Formula & Symmetry & System & Theory & Remark & Result \\
\hline
reaction Ni(dmap)* + H* → Ni* + Hdmap* on Ni-terminated δ-Ni2Si(100) (axes b < a < c) & - & Hdmap: 1-dimethylamino-2-propanol, dmap: 1-dimethylamino-2-propoxide & harmonic transition-state theory on optB88-vdW//rev-vdW-DF2 & the same calculation in rev-vdW-DF2 missed its lab check on barriers; the saddle is only one stage's, and another may be higher; DFT didn't follow the whole path & common logarithm of the rate constant of the forward reaction in s⁻¹ per site, at 200 °C and unit coverages -1.0; common logarithm of the rate constant of the forward reaction in s⁻¹ per site, at 300 °C and unit coverages 1.4; common logarithm of the rate constant of the forward reaction in s⁻¹ per site, at 400 °C and unit coverages 3.2; log10 of the reverse rate constant in s⁻¹ at 300 °C, per site at unit coverages 5.3 \\
*SiBrN(CH3)2 → *SiN(CH3)2 + *Br on t-WSi2(112) (tetragonal phase, Si-terminated) & - & - & r²SCAN+rVV10//rev-vdW-DF2 & not checked against measurements & energy of reaction with all species adsorbed separately -0.10 eV \\
bare Mo(110) & - & surface Mo atom (bonded to 10 Mo, and to O and Cu of the adsorbate; 0.1 Å above the adsorbate-free surface's top heavy atom) beside the adsorbed product of the step Cu(acac)2 → Cu(acac)* + acac*, coverage 0.89 per nm² & RPBE ΔSCF on r²SCAN+rVV10 geometries & its lab check passed, but had no case like this; the product may have lower forms & Mo 3d5/2 BE (vs. EF, one-point calibration to experiment) 227.95 eV; molybdenum 3d5/2 core-electron binding energy shift (ΔCEBE) from the same level in the substrate 0.05 eV \\
splitting of cyclo[CCHCH2CHCHCHCHCH] into cyclo[CCCH2CHCHCHCHCH] and atomic hydrogen on silicon-terminated IrSi(011) (all species adsorbed, axes b < a < c) & - & - & rev-vdW-DF2 & this method missed its lab check & activation barrier relative to the adsorbed reactant 1.00 eV \\
the reaction CH3C(CH2)C(CH2)(CH3)O* + O* → CH3C(CH2)(O)C(CH2)CH2* + OH* on Ru(10-11) & - & - & harmonic transition-state theory on optB88-vdW//rev-vdW-DF2 & the same calculation in rev-vdW-DF2 missed its lab check on barriers & common logarithm of the rate constant of the forward reaction in s⁻¹ per site, at 200 °C and unit coverages -1.3; common logarithm of the rate constant of the forward reaction in s⁻¹ per site, at 300 °C and unit coverages 1.2; common logarithm of the rate constant of the forward reaction in s⁻¹ per site, at 400 °C and unit coverages 3.0; log10 of the reverse rate constant in s⁻¹ at 300 °C, per site at unit coverages 2.5 \\
Al(CH3CH(CH2)CH3)3 adspecies on the (110) surface of Al/Ni-terminated NiAl & - & - & optB88-vdW//rev-vdW-DF2 & the same calculation in rev-vdW-DF2 missed its lab check; some starts fell apart, so it may be short-lived & adsorption energy (negative values indicate binding) -1.36 eV; reaction energy of formation from solid aluminum, gaseous CH4 and gaseous H2 6.21 eV \\
MgO & Fm-3m & in tension along [111], other stresses relaxed & r²SCAN & past the first instability in r2SCAN & strain energy at 47.5% tensile strain 1584.7 meV/atom; strain energy at 50% tensile strain 1705.9 meV/atom \\
8-layer WS2 slab with the stacking sequence AbA BcB CaC AbA BcB CaC AbA BcB & - & bottom-up stacking notation, uppercase anions & HSE06 on r²SCAN+rVV10 geometries & not checked against measurements & average electrostatic potential at the atoms of layer 8 relative to those of layer 7 (layers numbered from the bottom) -54.3 mV \\